{"compound": "a-GaZnO (Ga:Zn = 1:2)", "system": "Ga atom (neighbours O at 1.84, 1.86 and 1.87 Å; H at 1.66 Å; nearest metal Zn at 2.71 Å; 1.66 Å from the defect) at an O vacancy holding one H (charge +1; as H on metal; the missing O was bonded to 1 Ga and 2 Zn; nearest metals Ga at 1.7 Å, Zn at 1.9 Å, Zn at 3.3 Å, Zn at 3.3 Å and Ga at 3.3 Å)", "method": "LAK on r2SCAN geometries", "remark": "such values missed their lab check; a learned potential made the glass", "⁷¹Ga quadrupolar coupling constant C_Q [MHz]": -16.4, "quadrupolar asymmetry parameter ηQ": 0.82}
{"compound": "cubic In₂O₃", "system": "N on the O site, charge +3, C1 symmetry, atom: the defect's N, with 1 O and 1 In as neighbours", "method": "r2SCAN", "on-site IFC along the stiffest principal axis (rest of the lattice fixed) [eV/Å²]": 50.8, "self-force constant along the middle principal axis with the rest of the lattice frozen [eV/Å²]": 5.84, "on-site force constant along the softest direction (all other atoms fixed) [eV/Å²]": 2.51}
{"compound": "HCOOH* → HCO* + OH* on Mo(110) precovered with 10.7 O atoms/nm²", "system": "lateral cell area: 1.12 nm²", "method": "rev-vdW-DF2", "remark": "this method missed its lab check on clean surfaces' barriers; the layer has a lower arrangement that the search missed; the barrier may be far too high, as the path may not begin at the reactant's lowest pose; counts from the reactant's rearranged layer; the top may be too high, as its layer is in a higher form than the reactant's", "ΔEa,app (covered − clean), with gas-phase reference states [eV]": 0.78}
{"compound": "hydroxylated α-Al2O3(1-102), with 4.1 terminal OH and 4.1 bridging OH per nm²", "system": "C atom (bonded to H and 2 C) of intact adsorbed acetylacetone (enol), coverage 0.82 per nm²", "method": "HSE06 ΔSCF on r2SCAN+rVV10 geometries", "remark": "at best metastable, as a reacted form is lower", "C 1s BE (vs. E_vac of the adsorbate-free surface, one-point calibration to experiment) [eV]": 289.89}
{"compound": "SiO₂/Si₀.₇₅Ge₀.₂₅(001) system with the in-plane lattice parameter fixed to that of Si", "system": "Ge atom (bonded to 3 Si at 2.42 to 2.59 Å and 1 Ge at 2.43 Å; 3.6 Å from the defect's centre; 6.5 Å into the Si0.75Ge0.25 from the other interface) at a Si vacancy (charge -1; spin moment 1 μB; 8.9 Å into the Si0.75Ge0.25 from the interface) in a stack", "method": "PBEsol ΔSCF on HSE06 geometries", "remark": "atoms' shifts narrowly missed their lab check; one small model of the interface; the alloy is an ordered stand-in; the mean of any spin-split line", "defect-induced shift in the Ge 2p binding energy of the same atom [eV]": -0.48}
{"compound": "C on Si's site near the interface of nitrided SiO2 on the polar faces of 4H-SiC", "system": "0.9 Å into the amorphous SiO2 from interface 2, the C face, (000-1), of 4H-SiC against nitrided SiO2, at a site bonded to 1 C + 3 O, Fermi level at the VBM of 4H-SiC, against graphite and Si", "method": "HISS", "remark": "one site in one model; its depth differs with its charge; not checked against measurements", "defect formation energy in charge state +1 [eV]": 5.38, "defect formation energy in charge state -1 [eV]": 9.99}
{"compound": "ZnSe", "system": "Cl on the Se site neighboring interstitial H, ground-state structure at each charge state q", "method": "DD-r2SCAN", "remark": "not checked against measurements", "Ω_rel at q = 0 [Å^3]": 4.7, "lowest (most negative or least positive) strain derivative of the formation energy among defect orientations, (001) biaxial tension, q = 0 [meV/%]": -47, "(dE_f/dε_∥)_max over orientations, (001) biaxial strain, tension positive, q = 0 [meV/%]": 47, "minimum ∂E_form/∂ε over orientations, uniaxial tension along [110] with lateral relaxation, charge state 0 [meV/%]": -24, "maximum ∂E_form/∂ε over orientations, uniaxial tension along [110] with lateral relaxation, charge state 0 [meV/%]": 53}
{"compound": "ferroelectric orthorhombic HfO₂", "system": "Ti on the Hf site neighboring an O vacancy, charge -2, spin 1, on the O site with 4 Hf at a mean 2.18 Å, about C1 symmetry, nucleus: O with 2 Hf at 2.04 Å and 1 Ti at 2.19 Å, 2.19 Å from the atom with the most spin", "method": "PBEsol on HSE06 geometries", "remark": "the electron may be partly the host's own", "Fermi contact hyperfine coupling a_iso of ¹⁷O [MHz]": 2.74, "A_dip(¹⁷O) (A∥ = A_iso + 2A_dip) [MHz]": 0.47, "Voronoi spin population of the atom [electrons]": 0.025}
{"compound": "PtSi", "space_group": "Pnma, orthorhombic", "system": "free-standing 1.17 nm diameter [100] nanowire, longitudinal transport at 300 K, one 40-atom Pt₂₀Si₂₀ unit per period", "method": "PBEsol on rescaled r2SCAN geometries", "remark": "not checked against measurements; partly reconstructed from the ideal cut", "ballistic conductance for a Fermi level shift of -0.2 eV [G₀]": 4.82, "ballistic conductance for a Fermi level shift of -0.1 eV [G₀]": 3.82, "ballistic conductance for a Fermi level shift of +0.1 eV [G₀]": 5.09, "ballistic conductance for a Fermi level shift of +0.2 eV [G₀]": 4.13}
{"compound": "a-GaZnO (Ga:Zn = 5:1)", "system": "O atom (neighbours Ga at 1.85 Å (which has 4 O), Ga at 1.87 Å (4 O), Zn at 2.00 Å (4 O)), defect-free, melt-quenched sample 7, broadened by 1 eV, energy scale aligned to the experimental peak of ZnO", "method": "r2SCAN with half a core hole", "remark": "such values missed their lab check; a learned potential made the glass", "O K-edge onset energy (σ = 0.25 Mb) [eV]": 532.80, "O K-edge XAS centroid (528–548 eV) [eV]": 538.91, "energy position of peak 1 of 2 in the O K-edge X-ray absorption near-edge structure [eV]": 536.0, "O K-edge absorption peak energy (2nd of 2 peaks) [eV]": 539.5}
{"compound": "tetragonal ZrO₂:Ba,W (P42/nmc, 3.12% Ba and 3.12% W relative to all cations)", "system": "fully relaxed, single Zr₃₀BaWO₆₄ SQS", "method": "r2SCAN+rVV10", "crystal volume per cation-sublattice site [Å^3]": 34.33}
{"compound": "HfZrO4", "space_group": "Pc", "system": "Sc on Hf's site next to interstitial H, an ordered alloy, in its lowest form at each charge", "method": "r2SCAN", "remark": "not checked against measurements", "minimum eigenvalue of the elastic dipole tensor P(q = -2), electron chemical potential at the VBM (positive for a defect that expands the host) [eV]": -2.2, "middle of the three eigenvalues of the elastic dipole P, charge state q = -2, Fermi level pinned at the VBM, P > 0 for expansion [eV]": 7.7, "maximum eigenvalue of the elastic dipole tensor Pij for q = -2 and EF = E_VBM (positive = expansive) [eV]": 12.7}
{"compound": "amorphous 4:1:1 indium-gallium-zinc oxide", "system": "O atom (bonded to 3 In and 1 Zn at 2.09 to 2.48 Å), pristine, quenched model 5", "method": "HSE06 on r2SCAN geometries", "remark": "such values missed their lab check; a learned potential made the glass", "nuclear quadrupole coupling constant C_Q of ¹⁷O [MHz]": -3.29}
{"compound": "AlN (101̄0) face with all top aluminum sites singly occupied by OH and all top nitrogen sites singly occupied by hydrogen", "system": "Cl atom (bonded to Mo; one of 2 alike) of intact adsorbed MoO2Cl2, 1.08 nm⁻² coverage", "method": "r2SCAN on r2SCAN+rVV10 geometries", "remark": "the surface is metastable, as it has a lower form", "Cl Bader charge (ground state) [e]": -0.57, "Q_Bader of Cl (final state, incl. core-hole charge) [e]": 0.07, "increase in the adsorbate's Bader electron population with the core hole (an overestimate of the charge transfer)": 0.13}
{"compound": "CuAl₂", "space_group": "I4/mcm, tetragonal", "system": "vacancy-mediated migration of Ca, occupying the Al lattice site, associated with a missing Al atom", "method": "optB86b-vdW on r2SCAN geometries", "remark": "not checked against measurements; an upper bound; activation energies built on it missed their lab check", "in-plane migration barrier, (110) plane [eV]": 1.82, "upper-bound activation energy for migration in three dimensions [eV]": 2.17, "highest saddle-point energy for solute jumps, relative to the most stable solute–vacancy pair [eV]": 1.40}
{"compound": "Si", "system": "Au at a substitutional site neighboring interstitial vanadium, charge 0, spin 1, about C3v symmetry, nucleus: Au with 4 Si at 2.34 to 2.44 Å and 1 V at 2.58 Å, part of the defect, 2.58 Å from the atom with the most spin", "method": "HSE06", "remark": "transition-metal guests' couplings missed their lab check", "principal component of the ¹⁹⁷Au HFC tensor with the smallest absolute value [MHz]": -16.0, "¹⁹⁷Au principal hyperfine coupling constant of intermediate magnitude [MHz]": -16.0, "largest-magnitude principal value of the ¹⁹⁷Au hyperfine tensor [MHz]": -22.3, "core-polarization contribution to the isotropic ¹⁹⁷Au hyperfine coupling [MHz]": -1.56}
{"compound": "amorphous In-Ga-Zn oxide (In:Ga:Zn = 3:1:2)", "system": "O atom (bonded to 2 In, 1 Ga and 1 Zn; 2.57 Å from the defect) at an O vacancy with one H 2.8 Å away (charge -1; as H on metal; the missing O was bonded to 2 In, 1 Ga and 1 Zn; the metals nearest to the vacant site are In at 1.5 Å, In at 2.1 Å, Zn at 2.2 Å, Ga at 2.2 Å and Ga at 3.4 Å)", "method": "HSE06 on r2SCAN geometries", "remark": "such values missed their lab check; a learned potential made the glass; metals trap two of the electrons, and in HSE06 such forms are almost never as stable as charge +1", "nuclear quadrupole coupling constant C_Q of ¹⁷O [MHz]": -2.64}
{"compound": "1T-HfS₂", "system": "interstitial Ag, under the most favourable growth conditions for the dopant, Δμ_Ag = 0 eV relative to the elemental phase", "method": "r2SCAN+rVV10 with HSE06 band edges + a hydrogenic model with r2SCAN's band mass", "remark": "a lower state may be missing; not checked against measurements", "defect formation energy at the valence band maximum (q = 0) [eV]": 0.96}
{"compound": "HfSiO4", "space_group": "I41/amd", "system": "P on Si's site next to Ti on Hf's site, charge 0, spin 1/2, about C2v symmetry, nucleus: Hf with 8 O at 2.11 to 2.27 Å, 3.71 Å from the atom with the most spin, mean of 2 alike", "method": "r2SCAN on HSE06 geometries", "remark": "hardly checked against measurements for such a metal; the isotropic part lacks core polarization", "¹⁷⁷Hf Fermi contact hyperfine interaction [MHz]": 3.37, "¹⁷⁷Hf dipolar HFC A_dip (A∥ = A_iso + 2A_dip) [MHz]": 0.32}
{"compound": "first transition state in the aqueous oxidation of the Si-Sb bond of SiF3-SbH2 (a cluster model of antimony-doped silicon) by H2O2", "system": "3 further explicit waters, etchant at 1 mol/L, multistep oxidation; at this point: Si-O forms and H transfer", "method": "B3LYP-D4/C-PCM", "Si–Sb_LG distance (LG: leaving group) [angstrom]": 2.593, "imaginary frequency magnitude [cm⁻¹]": 420, "internuclear distance of the nascent Si–O bond [angstrom]": 1.916, "angle between the forming bond and the leaving-group bond [degrees]": 91}
{"compound": "gas-phase dissociative ionization e⁻ + SnH3(SMe) → SnH3 + SMe⁺ (rearranged) + 2 e⁻", "method": "CCSD(T)//ωB97X-D3(BJ)", "remark": "not checked against measurements", "thermochemical onset at 0 K [eV]": 10.79}
{"compound": "4H-SiC", "system": "Ga on the Si site neighboring S on the C site, 4H, charge state 0, spin 1/2, hh configuration on C and Si sites, near-C1 symmetry", "method": "HSE06", "remark": "may not be the lowest state of this charge; the cell is far too small for this state; sensitive to the k-mesh", "total spin population on the C atoms [electrons]": 0.24, "total spin population on the Ga atoms [electrons]": 0.00, "total spin population on the S atoms [electrons]": 0.03, "total spin population on the Si atoms [electrons]": 0.73}
{"compound": "amorphous In-Ga-Zn oxide (In:Ga:Zn = 1:3:6)", "system": "O atom (bonded to 1 In, 1 Ga and 2 Zn; 3.97 Å from the defect) at interstitial H (charge -1; as H on metal; nearest metals Zn at 1.6 Å, Zn at 1.8 Å, Zn at 2.6 Å, Ga at 2.9 Å and Ga at 3.4 Å)", "method": "LAK on r2SCAN geometries", "remark": "such values missed their lab check; a learned potential made the glass; usually not the lowest form at this charge; includes a lasting rearrangement of the glass", "nuclear quadrupole coupling constant C_Q of ¹⁷O [MHz]": 4.11}
{"compound": "otherwise adsorbate-free Ge(001)-(2×1)", "system": "reaction NH2* → NH* + H* (decomposition of an adsorbed fragment; the group's H moves to a surface Ge atom that is three or more bonds from its site, and its N atom bonds to a surface Ge atom that is bonded to its site) at the two atoms of one dimer (Ge-NH2 and Ge-H), lateral cell area of 2.56 nm²", "method": "transition-state theory on r2SCAN+rVV10", "remark": "this method missed its lab check on barriers", "log k (base 10, s⁻¹), 300 °C": -3.8, "log k (base 10, s⁻¹), 400 °C": -1.5, "log k (base 10, s⁻¹), 500 °C": 0.3}
{"compound": "amorphous 2:3:1 indium-gallium-zinc oxide", "system": "O atom (neighbours Ga at 2.04 Å (which has 5 O), In at 2.13 Å (5 O), Ga at 2.17 Å (5 O), In at 2.18 Å (5 O)), defect-free cell from quench 6, reconstructed into a lower-energy geometry, 1 eV spectral smearing, energy scale anchored to the experimental peak of ZnO", "method": "r2SCAN with a full core hole", "remark": "not checked against measurements; a learned potential made the glass", "O K-edge absorption cross section at the 1st of 3 peaks [Mb]": 1.17, "O K-edge XAS intensity at the top of peak 2 of 3 (as a cross section) [Mb]": 0.71, "O K-edge XANES intensity at the top of peak 3 of 3 (as a cross section) [Mb]": 0.41}
{"compound": "an extra Zn atom in amorphous SiOCN with 11% H", "system": "charge +2, Fermi level at mid-gap, mean over cells' lowest sites", "method": "r2SCAN", "remark": "not checked against measurements; the glass is a bond-switching model", "solution energy relative to bulk Zn [eV]": 3.26, "incorporation energy relative to an isolated Zn atom [eV]": 1.78}
{"compound": "Fe on Ga's site with added H near the interface of SiO2 on the polar faces of GaN", "system": "3.2 Å deep in GaN, interface 1, Ga-face (0001) GaN/SiO₂", "method": "HSE06", "remark": "one site in one model; its depth differs with its charge; this method missed its lab check", "A_iso(57Fe) of the atom with the highest spin population, q = 0 [MHz]": -23.8}
{"compound": "cation-codoped polar orthorhombic Hf₀.₅Zr₀.₅O₂ containing Sc (9.38% of cation sites) and V (9.38% of cation sites)", "system": "fully relaxed, single Hf₁₃Zr₁₃Sc₃V₃O₆₄ SQS", "method": "PBEsol", "remark": "not checked against measurements; uncertain, as one strain is very soft", "bulk modulus (Voigt–Reuss–Hill average) [GPa]": 152, "GH [GPa]": 60}
{"compound": "CoSi₂", "space_group": "Fm3̄m, cubic", "system": "dissolved Os, chemical-potential range limited by precipitation of the pure elements or by vacancies forming spontaneously, without other compounds as competing phases", "method": "RPBE on r2SCAN geometries", "remark": "not checked against measurements", "activation energy for interstitial diffusion at equilibrium under Co-rich conditions, referenced to the most stable site [eV]": 2.60, "activation energy for interstitial diffusion at equilibrium under Si-rich conditions, referenced to the most stable site [eV]": 2.91}
{"compound": "SiO₂(101) (α-cristobalite, 4.9 single silanols/nm²)", "system": "band of the bend of OH bonded to Si (mixed with the Si-O stretch of OH bonded to Si; motion of the slab's own bonds; 5 modes per cell) at the reacting site after the step Zr-O-H* + HfCl4 → Zr-O-HfCl3* + HCl (earlier: ZrCl4 binds at O-H and loses Cl as HCl, then H2O replaces the grafted group's Cl with OH, releasing HCl (three times)), A_cell = 1.6 nm²", "method": "r2SCAN+rVV10", "remark": "the product may have lower forms", "contrib. of named motion to band [%]": 53}
{"compound": "oxidation of the Si-Si linkage in Si(SiH₃)(OH)₂-SiH₃ (a molecular model of silicon) in aqueous media with H₂O₂ as the oxidant", "system": "reactants plus 4 explicit H2O, etchant conc. 1 M, multistep oxidative route", "method": "ωB97M-V/SMD//B3LYP-D4", "remark": "this method missed its lab check", "Gibbs energy change ΔG for forming the prereaction complex from the separated reactants at 25 °C [kJ/mol]": 17.9, "Gibbs free energy of the intermediate (adduct) relative to the separated reactants at 25 °C [kJ/mol]": 72.5, "Gibbs free energy of TS2 (Si–O formation, Si–Si and O–O cleavage, H transfer) relative to the separated reactants at 25 °C [kJ/mol]": 89.3, "product-complex free energy at 25 °C, referenced to the free reactants [kJ/mol]": -534.8}
{"compound": "reaction HfHCpCl* → HfCpCl* + H* on Hf/N-terminated HfN(100)", "method": "harmonic transition-state theory on r2SCAN+rVV10//rev-vdW-DF2", "remark": "the same calculation in rev-vdW-DF2 missed its lab check on barriers", "log10 of the forward rate constant in s⁻¹ at 200 °C": 3.2, "log10 of the forward rate constant in s⁻¹ at 300 °C": 4.9, "log10 of the forward rate constant in s⁻¹ at 400 °C": 6.2, "log10 of the site-normalized backward rate constant in s⁻¹ at unit coverages, 300 °C": 9.0}